First-principles data

Q: What does PBEsol give for CuAlGaS3Br (space group Cm)?
A: The formation energy is -0.8 eV/atom.

Q: What does AM05 give for tetragonal PbZrHf (space group No. 129) (remark: doubtful: it includes the strain energy of another functional's geometry)?
A: The formation energy is -0.1 eV/atom.

Task: estimate the RPA@r2SCAN result for trigonal Zn₂MgSb₂ (space group No. 164).
Answer: formation energy -0.2 eV/atom

Q: What does r2SCAN give for monoclinic YLaCa₄N₄ (space group No. 10)?
A: The formation energy is -1.2 eV/atom.

Task: estimate the r2SCAN result for Hg6ZnS2Se5 (space group R3m).
Answer: formation energy -0.3 eV/atom

Q: What does HSE06 give for Cs6H4IBr (space group C2/m)?
A: The formation energy is -0.7 eV/atom.

Task: estimate the r2SCAN-L result for tetragonal TaTiGe (space group No. 139) (remark: doubtful: it includes the strain energy of another functional's geometry).
Answer: formation energy -0.4 eV/atom

Q: What does r2SCAN give for Lu2TaNbO8 (space group I-4)?
A: The formation energy is -3.5 eV/atom.